{"formula": "BaPd2SnSe4", "sg": "I-42m, No. 121", "xc": "r²SCAN+rVV10", "total DOS at the Fermi energy calculated with SOC [per eV per atom]": 0.19}
{"formula": "Ag2HgCl4", "sg": "I-4, No. 82", "xc": "r²SCAN+rVV10", "volume per atom [Å3/atom]": 23.9}
{"formula": "Y3InO6", "sg": "R-3, No. 148", "xc": "DFT-r2SCAN", "conduction-band effective mass [m₀]": 0.48}
{"formula": "DBTTF", "sg": "Cc, No. 9", "xc": "r²SCAN+rVV10", "stiffness coefficient c46 [GPa]": -0.2}
{"formula": "Cs3AgSn2Cl9", "sg": "P-3m1, No. 164", "xc": "r²SCAN+rVV10", "NN Sn–Cl separation [Å]": 2.62, "NN Ag–Cl separation [Å]": 2.66, "NN Cs–Cl separation [Å]": 3.71}
{"formula": "Ca2Au7Ga2", "sg": "C2/m", "xc": "DFT-r2SCAN", "absolute value of the nuclear quadrupole coupling constant of gallium [MHz]": 41.2, "Ga NQR frequency ν_NQR (highest line) [MHz]": 20.6}
{"formula": "UCrB4", "sg": "Pbam, No. 55", "xc": "DFT-r2SCAN", "shear elastic modulus [GPa]": 213, "elastic modulus (E) [GPa]": 484, "Poisson's ratio": 0.14, "mass density [g/cm3]": 9.40, "modulus of hydrostatic compression [GPa]": 223, "AU": 0.26}
{"formula": "MgCoMn3O8", "sg": "C2/m, No. 12", "xc": "DFT-HSE06", "remark": "In HSE06's run a moment on Co fell from 1.80 to 0.03 μB. In many like cases that we examined, a state that kept its moment lay lower in HSE06, so this gap may be a higher state's, and far off", "computed band-gap energy [eV]": 2.81}
{"formula": "aluminium antimonide", "xc": "r²SCAN+rVV10", "bandgap pressure coefficient αP [meV/GPa]": -23.4, "computed ∂Eg/∂(ln V) [eV]": 1.34, "computed rate of change of the minimum vertical gap with the natural logarithm of volume [eV]": -8.47, "modulus of hydrostatic compression [GPa]": 57.3, "experiment": "pressure slope of the gap -15 meV/GPa (zincblende, indirect gap), bulk modulus 58.2 GPa (zincblende)"}
{"formula": "Zr2CoSi", "sg": "Pmc21, No. 26", "xc": "DFT-r2SCAN", "NN Co–Si separation [Å]": 2.46, "NN Zr–Co separation [Å]": 2.68}
{"formula": "Ca3B2S6", "sg": "C2/c, No. 15", "xc": "r²SCAN shifted to the HSE06 gap", "long-wavelength limit of the optical refractive index n∞": 2.18, "optical permittivity ε_opt": 4.76, "refractive index at 589 nm": 2.27, "optical anisotropy Δn in the long-wavelength limit": 0.198, "birefringence Δn at 589 nm": 0.225, "constringence": 19}
{"formula": "Ni3Rh2", "sg": "I4/mmm", "xc": "DFT-r2SCAN", "electric field gradient Vzz at Rh [×10²¹ V/m²]": -0.29, "Rh quadrupolar asymmetry parameter ηQ": 0.00}
{"formula": "TiVMoGa", "sg": "F-43m, No. 216", "xc": "DFT-r2SCAN", "fractional change in magnetic moment per fractional change in volume": 4.50, "modulus of hydrostatic compression [GPa]": 161}
{"formula": "Sr3CaPa2N6", "sg": "C2/m, No. 12", "xc": "DFT-HSE06", "computed band-gap energy [eV]": 1.99}
{"formula": "CaPd6Sn", "sg": "P-6m2", "xc": "DFT-r2SCAN", "C_abs/V of a small sphere in water (400–700 nm) [μm²/μm³]": 22, "C_abs/V of a small sphere in water (700–1350 nm) [μm²/μm³]": 4.5}
{"formula": "Ta5RhIr4", "sg": "P4/mmm", "xc": "DFT-r2SCAN", "worst-axis resistivity scaling figure of merit ρ0 × λ [×10⁻¹⁶ Ω m²]": 9.26}
{"formula": "V2CrB6", "sg": "P6/mmm, No. 191", "xc": "DFT-r2SCAN", "saturation magnetisation μ_0M_s [T]": 0.25, "DOS spin polarization at EF [%]": 11}
{"formula": "BaYSn3", "sg": "Cmcm, No. 63", "xc": "DFT-r2SCAN", "worst-axis resistivity scaling figure of merit ρ0 × λ [×10⁻¹⁶ Ω m²]": 64.5}
{"formula": "KNaNbOF5", "sg": "Pna21, No. 33", "xc": "DFT-r2SCAN", "electron DOS effective mass [m₀]": 48, "Nc at room temperature [cm^-3]": 8.4e+21, "energy separation between the two lowest conduction bands [eV]": 0.00, "mh* (DOS) [m₀]": 38, "effective density of states in the valence band at room temperature [cm^-3]": 6e+21, "energy offset between the first and second valence bands [eV]": 0.00}
{"formula": "Sc2RuGaC", "sg": "P4/mmm, No. 123", "xc": "DFT-r2SCAN", "volume per atom [Å3/atom]": 15.8}
{"formula": "BaPdGa", "sg": "Pbcm", "xc": "DFT-r2SCAN", "⟨q_Bader⟩(Ba) [e]": 1.10, "⟨q_Bader⟩(Pd) [e]": -1.00, "⟨q_Bader⟩(Ga) [e]": -0.09}
{"formula": "Ce2N2H", "sg": "P-3m1, No. 164", "xc": "DFT-r2SCAN", "site-projected magnetic moment of Ce [Bohr magnetons]": 0.48, "site-projected magnetic moment of N [Bohr magnetons]": -0.04}
{"formula": "LaMg4Ni2", "sg": "Cmmm, No. 65", "xc": "DFT-r2SCAN", "CIELAB lightness L*": 85, "a*": 0.00, "b*": 0.00, "metric chroma C*ab": 0.00}
{"formula": "C11H14OS", "sg": "P-1, No. 2", "xc": "r²SCAN+rVV10", "bandgap pressure coefficient αP [meV/GPa]": -108, "computed ∂Eg/∂(ln V) [eV]": 1.16, "computed rate of change of the minimum vertical gap with the natural logarithm of volume [eV]": 1.43, "modulus of hydrostatic compression [GPa]": 10.8}